When Mg2Zn3S5 (space group C2) is calculated with r2SCAN, the bulk modulus is 70 GPa.
When the TaNb2Mo3 (101) surface (space group P4/mmm, No. 123) (slab thickness = 6.1 Å) is calculated with r2SCAN, the density of states within about 0.2 eV of the Fermi level is 0.871 states/eV per atom.
When substitutional germanium on the scandium site in rock-salt scandium nitride (space group Fm-3m, No. 225) (sublattice concentration 1/27) is calculated with optPBE-vdW (remark: doubtful: it includes the strain energy of another functional's geometry), the substitution energy is 5.6 eV.
When neutral platinum on the iron site in HfFe4Pt (space group F-43m, No. 216) (cell size N_atoms = 24) is calculated with MS-B86bl, the density of states within about 0.4 eV of the Fermi level is 0.766 states/eV per atom, the spin polarisation near the Fermi level is -35.84 %, the net spin moment of the cell is 35.65 μB and the largest spin moment on one atom is 2.488 μB.
We ran r2SCAN on the (010) surface of SnO (tin monoxide) (space group P2_12_12_1, No. 19) (slab thickness = 8.2 Å) and found that its ionization energy is 5.4 eV. Experiment gives SnO (P4/nmm) an ionisation energy of 4.65 eV (film, p-type, measured in air, photoelectron spectroscopy in air).
When MoOI4 (space group I4/m, No. 87) is calculated with r2SCAN+rVV10, the density of states within about 0.4 eV of the Fermi level is 0.498 states/eV per atom.
We ran HSE06 on substitutional gallium on the tin site in HfNi6Sn (space group P4/mmm, No. 123) (sublattice concentration 1/4) (remark: doubtful: the average over energy may be far from the value at the Fermi level itself, and can even change the other way) and found that its density of states within about 0.4 eV of the Fermi level is 0.257 states/eV per atom.
When a neutral vacancy on the germanium sublattice (next to 5 Ge, 2 Nb and 3 Ti) in Ti3NbGe5Si3 (space group P2, No. 3) (cell size N_atoms = 36) is calculated with r2SCAN, the density of states within about 0.4 eV of the Fermi level is 0.383 states/eV per atom.
When the (110) surface of Fe5Co3PdNi (space group P4mm) (5.7 Å film) is calculated with HSE06, the calculated band gap is 0.0 eV.
When Pu (plutonium) (space group Fddd, No. 70) is calculated with PBEsol, the density of states within about 0.2 eV of the Fermi level is 1.984 states/eV per atom and the mean Fermi velocity is 2.512 10⁵ m/s.
We ran PBEsol on substitutional calcium on the lanthanum site (19-fold site) in La2Ti2SiO9 (space group C2/m, No. 12) (sublattice concentration 1/4) and found that its calculated widest gap near the Fermi level is 1.912 eV and its calculated gap between filled and empty levels is 0.525 eV.
We ran PBEsol on a neutral vacancy on the indium sublattice (site 3 of 4) in In4Ga3As7 (space group P1, No. 1) (vs. pure elements, 28 atoms/cell) and found that its formation energy is 3.0 eV.
We ran r2SCAN on substitutional lutetium on the iridium site in rutile iridium oxide (sublattice concentration 1/8) and found that its substitution energy is -6.0 eV.
We ran PBEsol on Sr6Cd4GeP7 (space group P1, No. 1) (intermediate defect pair) (remark: doubtful: the reference from which the result counts may be unsound) and found that its interaction energy of the pair (negative for attraction) is 0.493 eV.
When Cd substituting for Ag in AgCuAu2Sn2 (space group C2/m) (1 in 6) is calculated with r2SCAN, the density of states within about 0.4 eV of the Fermi level is 0.306 states/eV per atom.
When CaMgCu (space group P-62m, No. 189) is calculated with r2SCAN, the lattice constant a is 7.572 Å, the lattice constant c is 4.109 Å, the density is 3.123 g/cm³, the mean distance to the nearest neighbour is 2.900 Å and the shortest distance between two atoms is 2.752 Å.
When substitutional iodine on the bromine site in RhTe6Br3 (space group R-3c, No. 167) (sublattice concentration 1/12) is calculated with HSE06+D3(BJ), the calculated widest gap near the Fermi level is 1.681 eV and the calculated gap between filled and empty levels is 1.681 eV.
When a neutral vacancy on the silver sublattice in a sheet of AgBSe2 (vs. pure elements, 32 atoms/cell) is calculated with HSE06 (remark: doubtful: it includes the strain energy of another functional's geometry), the formation energy is 1.2 eV.
When the FePtCu (010) surface (space group Imm2, No. 44) (slab thickness = 9.1 Å) is calculated with r2SCAN, the surface energy is 2.2 J/m2.
We ran mBEEF on the scandium aluminate perovskite (100) surface (slab thickness = 7.8 Å) and found that its calculated band gap is 3.6 eV.
We ran PBEsol on the Sc2ZrO (100) surface (space group Cmmm, No. 65) (slab thickness = 9.5 Å) and found that its density of states within about 0.2 eV of the Fermi level is 1.105 states/eV per atom.
When Ru substituting for Rh (next to 6 Co and 6 Rh) in Rh2Co3 (space group P-6m2) (8.33% Ru) is calculated with PBEsol, the lattice constant a is 2.587 Å, the lattice constant c is 20.38 Å, the mean distance from the doped site to its 12 nearest neighbours is 2.564 Å and the change in volume per atom is -0.397 %.
When Ti4WGe3 (space group I4/mcm, No. 140) is calculated with EV93, the density of states within about 0.4 eV of the Fermi level is 0.739 states/eV per atom.
We ran MACE-MPA-0+D3(BJ) (machine-learned potential) on the (100) surface of In3Al2P5 (space group C2) (4.5 Å film) and found that its surface energy is 1.1 J/m2.